Calculated properties

Q: What does r2SCAN+rVV10 shifted to the HSE06 gap give for InCaCsCl$_6$ (P312, trigonal)?
A: The refractive index in the long-wavelength limit is 1.62, the ion-clamped dielectric constant is 2.64, the refractive index at 589 nm is 1.65, the double refraction at long wavelengths is 0.005, the refractive-index anisotropy at 589 nm is 0.006 and the Abbe number (ν$_d$) is 40.

Task: estimate the r2SCAN+rVV10 shifted to the HSE06 gap result for C23H16 (P-1).
Answer: refractive index in the long-wavelength limit 1.92, ion-clamped dielectric constant 3.70, refractive index at 589 nm 2.02, double refraction at long wavelengths 0.436, refractive-index anisotropy at 589 nm 0.533 and Abbe number (ν$_d$) 12

Task: estimate the r2SCAN+U shifted to the HSE06 gap result for Mo$_4$FeSr$_5$O$_{15}$ (P1, triclinic).
Answer: refractive index in the long-wavelength limit 2.67, ion-clamped dielectric constant 7.14, refractive index at 589 nm 2.73, double refraction at long wavelengths 0.077, refractive-index anisotropy at 589 nm 1.255 and direct absorption onset at α = 1 μm⁻¹ 1.41 eV

Q: What does r2SCAN+rVV10 shifted to the HSE06 gap give for Nb$_2$BaTl$_2$O$_7$ (C2/m, monoclinic)?
A: The refractive index in the long-wavelength limit is 2.32, the ion-clamped dielectric constant is 5.36, the refractive index at 589 nm is 2.41, the double refraction at long wavelengths is 0.163, the refractive-index anisotropy at 589 nm is 0.186 and the Abbe number (ν$_d$) is 20.

Q: What does r2SCAN shifted to the HSE06 gap give for PdCsF$_3$ (Pm$\bar{3}$m, cubic)?
A: The refractive index in the long-wavelength limit is 1.90, the ion-clamped dielectric constant is 3.62, the refractive index at 589 nm is 2.00, the Abbe number (ν$_d$) is 11, the direct absorption onset at α = 1 μm⁻¹ is 4.04 eV and the calculated energy difference ΔE (absorption onset minus band gap) is 0.41 eV.

Q: What does r2SCAN shifted to the HSE06 gap give for KSn$_4$P$_3$O$_{12}$ (R3c, rhombohedral)?
A: The refractive index in the long-wavelength limit is 1.82, the ion-clamped dielectric constant is 3.30, the refractive index at 589 nm is 1.87, the double refraction at long wavelengths is 0.004, the refractive-index anisotropy at 589 nm is 0.005 and the Abbe number (ν$_d$) is 23.

Q: What does r2SCAN+U shifted to the HSE06 gap give for NiTlFrF$_6$ (Imma, orthorhombic)?
A: The refractive index in the long-wavelength limit is 1.60, the ion-clamped dielectric constant is 2.55, the refractive index at 589 nm is 1.62, the double refraction at long wavelengths is 0.035, the refractive-index anisotropy at 589 nm is 0.037 and the Abbe number (ν$_d$) is 29.

Task: estimate the r2SCAN shifted to the HSE06 gap result for IrGaBaO$_6$ (P312, trigonal).
Answer: refractive index in the long-wavelength limit 2.55, ion-clamped dielectric constant 6.53, refractive index at 589 nm 2.72, double refraction at long wavelengths 0.323, refractive-index anisotropy at 589 nm 0.345 and direct absorption onset at α = 1 μm⁻¹ 1.52 eV

Task: estimate the r2SCAN+U shifted to the HSE06 gap result for Fe3CrV4O16 (C2).
Answer: refractive index in the long-wavelength limit 2.23, ion-clamped dielectric constant 4.98, refractive index at 589 nm 2.34, double refraction at long wavelengths 0.079, refractive-index anisotropy at 589 nm 0.088 and Abbe number (ν$_d$) 15

Q: What does r2SCAN shifted to the HSE06 gap give for ScTbS$_3$ (Pnma, orthorhombic)?
A: The refractive index in the long-wavelength limit is 2.60, the ion-clamped dielectric constant is 6.78, the refractive index at 589 nm is 2.80, the double refraction at long wavelengths is 0.071, the refractive-index anisotropy at 589 nm is 0.093 and the Abbe number (ν$_d$) is 10.

Q: What does r2SCAN shifted to the HSE06 gap give for Rh$_2$PtK$_2$O$_6$ (C2/m, monoclinic)?
A: The refractive index in the long-wavelength limit is 2.25, the ion-clamped dielectric constant is 5.06, the refractive index at 589 nm is 2.36, the double refraction at long wavelengths is 0.386, the refractive-index anisotropy at 589 nm is 0.463 and the Abbe number (ν$_d$) is 15.

Q: What does r2SCAN shifted to the HSE06 gap give for IrLi$_6$O$_6$ (R$\bar{3}$, rhombohedral)?
A: The refractive index in the long-wavelength limit is 2.21, the ion-clamped dielectric constant is 4.89, the refractive index at 589 nm is 2.56, the double refraction at long wavelengths is 0.008, the refractive-index anisotropy at 589 nm is 0.087 and the direct absorption onset at α = 1 μm⁻¹ is 2.32 eV.

Task: estimate the r2SCAN+U shifted to the HSE06 gap result for Co$_2$Li$_6$OF$_{11}$ (P1, triclinic).
Answer: refractive index in the long-wavelength limit 1.64, ion-clamped dielectric constant 2.69, refractive index at 589 nm 1.70, double refraction at long wavelengths 0.262, refractive-index anisotropy at 589 nm 0.329 and Abbe number (ν$_d$) 14

Task: estimate the r2SCAN shifted to the HSE06 gap result for Ta$_2$YCs$_3$O$_8$ (P$\bar{3}$m1, trigonal).
Answer: refractive index in the long-wavelength limit 1.78, ion-clamped dielectric constant 3.17, refractive index at 589 nm 1.81, double refraction at long wavelengths 0.023, refractive-index anisotropy at 589 nm 0.025 and Abbe number (ν$_d$) 44

Q: What does r2SCAN+rVV10 shifted to the HSE06 gap give for HoAgKCl$_5$ (C2/c, monoclinic)?
A: The refractive index in the long-wavelength limit is 1.73, the ion-clamped dielectric constant is 2.98, the refractive index at 589 nm is 1.75, the double refraction at long wavelengths is 0.031, the refractive-index anisotropy at 589 nm is 0.035 and the Abbe number (ν$_d$) is 37.

Q: What does r2SCAN+rVV10 shifted to the HSE06 gap give for BeK$_3$Cl$_5$ (I4/mcm, tetragonal)?
A: The refractive index in the long-wavelength limit is 1.62, the ion-clamped dielectric constant is 2.63, the refractive index at 589 nm is 1.64, the double refraction at long wavelengths is 0.002, the refractive-index anisotropy at 589 nm is 0.002 and the Abbe number (ν$_d$) is 54.